Calculations on Mo₃Ga(111) with a Sn(101) overlayer with r2SCAN+rVV10 yield a work of separation W_sep of 3.26 J/m2, a shortest interatomic distance across the interface of 2.75 Å and a contact potential Vc of 0.108 eV.
Calculations on a film of Na₂HgO₂(001) on rhombohedral BaTiO₃(112̄0) with r2SCAN+rVV10 with HSE06 band edges yield a VBO (Na₂HgO₂ relative to BaTiO₃) of 1.21 eV and a CBO (Na₂HgO₂ relative to BaTiO₃) of 0.338 eV.
Calculations on 1L-HfSSe/1L-W₀.₂₅Mo₀.₇₅Se₂ with r2SCAN+rVV10 with HSE06 band edges (remark: this method failed a lab check: barrier for holes) yield a VBO (W0.25Mo0.75Se2 relative to HfSSe) of 0.637 eV.
Calculations on CuInS₂(110) with a La₃TaO₇(001) overlayer with r2SCAN+rVV10 yield a work of separation W_sep of 1.05 J/m2, a shortest interatomic distance across the interface of 2.08 Å and a dipole-induced potential shift at the interface of -1.90 eV.
With r2SCAN+rVV10, we obtain for RbF(100) with a Ta(110) overlayer (remark: this method failed a lab check: work of separation) a work of separation W_sep of 0.558 J/m2.
Calculations on Im-3m Ta(110) on R-3c IrF3(01-12), fit 4 with r2SCAN+rVV10 yield a shortest interatomic distance across the interface of 2.13 Å and a dipole-induced potential shift at the interface of -2.46 eV.
Calculations on ZnSe(110) with a ScPt₃(110) overlayer with r2SCAN+rVV10 (remark: this method failed a lab check: work of separation) yield a work of separation W_sep of 1.76 J/m2.
Calculations on CuPd(110) deposited on BaO-terminated BaZrO₃(001) with r2SCAN+rVV10 (remark: this method failed a lab check: a work of adhesion's change between two substrates) yield a work of separation W_sep of 1.07 J/m2, an adhesion work (no more than twice the surface energy of the metal) of 1.07 J/m2 and a contact angle θ of 117 degrees.
With r2SCAN with HSE06 band edges, we obtain for a film of Rh₂Ge on Ge(111) a Schottky barrier Φn of 0.654 eV and a Schottky barrier Φp of -0.00133 eV.
Calculations on CuBr(110) with a Ta₂C(011̄1) overlayer with r2SCAN+rVV10 (remark: this method failed a lab check: work of separation) yield a work of separation W_sep of 1.63 J/m2.
Calculations on In0.6875Al0.3125As0.4375P0.5625/In0.5Al0.4375Ga0.0625As on In0.875Al0.125P(110) with HSE06 with spin–orbit coupling yield a CBO (In₀.₅Al₀.₄₃₇₅Ga₀.₀₆₂₅As relative to In₀.₆₈₇₅Al₀.₃₁₂₅As₀.₄₃₇₅P₀.₅₆₂₅) of -0.0649 eV, a VBO (In₀.₆₈₇₅Al₀.₃₁₂₅As₀.₄₃₇₅P₀.₅₆₂₅ relative to In₀.₅Al₀.₄₃₇₅Ga₀.₀₆₂₅As) of -0.175 eV, a calculated band gap Eg of In₀.₆₈₇₅Al₀.₃₁₂₅As₀.₄₃₇₅P₀.₅₆₂₅ of 1.59 eV and a calculated band gap Eg of In₀.₅Al₀.₄₃₇₅Ga₀.₀₆₂₅As of 1.35 eV.
With r2SCAN+rVV10 with HSE06 band edges, we obtain for a film of Te(101̄0) on YNbO₄(010) a VBO (Te relative to YNbO₄) of 3.78 eV and a CBO (Te relative to YNbO₄) of -0.992 eV.
With HSE06 with r2SCAN's spin-orbit shift, we obtain for 1L-BiClTe/1L-antimonene a calculated band gap Eg of antimonene of 1.47 eV and a calculated band gap Eg of BiClTe of 1.54 eV.
With r2SCAN+rVV10, we obtain for tetragonal GeO₂(100) with a ScAs(100) overlayer a shortest interatomic distance across the interface of 2.14 Å and a dipole-induced potential shift at the interface of -2.17 eV.
With r2SCAN+rVV10 with HSE06 band edges, we obtain for Ni₃Se₂(011̄2)/BaTe₃(100) (remark: this method failed a lab check: a barrier's change between two metals on one substrate) a Schottky barrier Φn of 0.749 eV and a Schottky barrier Φp of 0.634 eV.
Calculations on a film of Sb on GaAs(110) with r2SCAN meta-GGA yield an interfacial energy γ of 0.599 J/m2.